1. Cd2MgHgS2Se2 (Pm): HSE03 calculated band gap E<sub>g</sub> 1.51 eV
2. ScInAl<sub>2</sub>N<sub>4</sub> (11-20) surface (No. 156), 6.6 Å slab: hybrid DFT (HSE06) calculated band gap E<sub>g</sub> 2.57 eV
3. MgCdW<sub>2</sub>O<sub>8</sub> (No. 3): DFT (PBEsol) calculated band gap E<sub>g</sub> 3.11 eV
4. wurtzite AlP (P63mc), (10-10) surface, 16.8 Å film: PBE0@PBE calculated band gap E<sub>g</sub> 3.23 eV; vs measured: bulk AlP (phase not stated): band gap = 2.45 eV (approximate)
5. RuCo5 (P2/m), (001) surface, 12.4 Å film: DFT (r2SCAN) calculated band gap E<sub>g</sub> 0.00 eV
6. PdAu (P-6m2), (11-20) surface, 5.6 Å film: DFT (PBEsol) calculated band gap E<sub>g</sub> 0.00 eV
7. AlInBr4 (P-1): DFT (LDA) calculated band gap E<sub>g</sub> 2.00 eV
8. 2D layered Cs<sub>3</sub>Sb<sub>2</sub>I<sub>9</sub>: HSE06@PBE calculated band gap E<sub>g</sub> 1.94 eV; vs measured: band gap = 2.05 eV (layered perovskite)